DFT results

When In5Sb3Se3 (#25) is calculated with DFT-PBEsol, the average volume per atom is 33.5 A^3/atom. We ran PET-OMAD-S (machine-learned potential) on In5P4Sb (I-4m2) (-2% biaxial strain in the (001) plane) and found that its average volume per atom is 26.6 A^3/atom. When ScGaIn2S6 (#6) is calculated with DFT-PBEsol, the me* is 0.37 m₀. We ran DFT (LDA) on La2PSb (P4/mmm) and found that its formation energy per atom is -1.34 eV/atom. When K2BeO2 (#139) is calculated with DFT-PBEsol, the Hill shear modulus is 14.17 GPa, the modulus of elasticity (Hill average) is 37.52 GPa, the C11 is 52.60 GPa, the C12 is 21.06 GPa and the C13 is 22.56 GPa. When B2 CoAl (Pm-3m) is calculated with PET-OMat-S (machine-learned potential), the average volume per atom is 11.6 A^3/atom. When Lu3C2 (P-3m1) (on the lattice of Y3C2) is calculated with MS-B86bl, the N(E) within ~0.2 eV of EF is 0.324 states/eV per atom. We ran Stillinger-Weber (force field) on Cd4HgSeTe4 (#82) (+1.2% axial strain in the [110] direction) and found that its wavenumber of the lowest-lying optical phonon at the Brillouin zone centre (negative if imaginary) is 65.95 cm^-1. We ran B3PW91 on Cd5S2SeTe2 (#160) and found that its calculated direct band gap is 1.156 eV. When GaInNAs (Pmn21) is calculated with PET-OMat-S (machine-learned potential) (remark: without LO-TO splitting), the highest Γ-point phonon frequency is 533 cm^-1. We ran SCAN+rVV10 on Ca2Al2O5 (#69) (remark: doubtful) and found that its harmonic mean of the directional hole effective masses is 1.267 m₀. When ordered PtSi0.25Ge0.75 (#8) is calculated with DFT (r2SCAN), the formation energy per atom is -0.34 eV/atom. When Sr2YAgS4 (#10) is calculated with DFT (LDA) (remark: doubtful: it includes the strain energy of another functional's geometry), the formation energy per atom is -1.79 eV/atom. We ran revTPSS on Mo2TiTe6 (#12) (same cell size and shape as Zr2TiTe6) and found that its N(E) within ~0.2 eV of EF is 0.630 states/eV per atom. We ran TASK on OI2 (#141) and found that its calculated Eg is 0.00 eV. We ran DFT-PBEsol on WCrB2 (Amm2) and found that its N(E) within ~0.2 eV of EF is 0.567 states/eV per atom and its mean carrier speed at the Fermi energy is 4.208 10⁵ m/s. When AgCuIn2 (#38) is calculated with PET-OMat-S (machine-learned potential), the average volume per atom is 20.1 A^3/atom. When WMn2Pt (#123) (-0.8% axial strain in the [110] direction) is calculated with PET-OMat-S (machine-learned potential) (remark: without LO-TO splitting), the highest Γ-point phonon frequency is 245 cm^-1. When MgCu2GeTe4 (I-42m) (at 6 GPa) is calculated with DFT (r2SCAN), the wavenumber of the lowest-lying optical phonon at the Brillouin zone centre (negative if imaginary) is 32.67 cm^-1. We ran TPSSh on ZrRhBi (F-43m) and found that its calculated direct band gap is 1.670 eV. We ran DFT-PBEsol on Ba2RuAgC (#123) and found that its formation energy per atom is 0.16 eV/atom. When ZrWSn2Se8 (#12) is calculated with hybrid DFT (HSE06), the average volume per atom is 26.7 A^3/atom. We ran DFT (r2SCAN) on SnZrSiGeO7 (P1) and found that its average volume per atom is 13.2 A^3/atom. When Hf2Ti2Al3 (#191) is calculated with HISS, the calculated Eg is 0.00 eV. When Ba3Sc2O7 (#139) is calculated with DFT-PBEsol (remark: without LO-TO splitting), the highest Γ-point phonon frequency is 519 cm^-1. When W3Ti (#223) is calculated with DFT (r2SCAN), the N(E) within ~0.2 eV of EF is 1.037 states/eV per atom. When WCu4 (R-3m) is calculated with PET-OMat-S (machine-learned potential), the C11 is 216.7 GPa, the C12 is 183.2 GPa, the C13 is 99.63 GPa, the C33 is 257.6 GPa and the C44 is 56.92 GPa. When HfPtGe2 (#129) is calculated with DFT (LDA), the average volume per atom is 16.4 A^3/atom. We ran DFT (r2SCAN) on β′-MoO3 (biaxially strained by -1% in the (001) plane) and found that its total (electronic + ionic) dielectric constant is 66.8. In experiments on unstrained MoO3 (Pnma), the static permittivity is 35 (298 K). When As4Se5 (#11) is calculated with r2SCAN+D3(BJ), the formation energy per atom is -0.10 eV/atom. We ran hybrid DFT (HSE06) on VW2MoSi8 (#65) and found that its formation energy per atom is -0.44 eV/atom. We ran PET-OMAD-S (machine-learned potential) on In4As3Bi (#215) and found that its formation energy per atom is -0.10 eV/atom.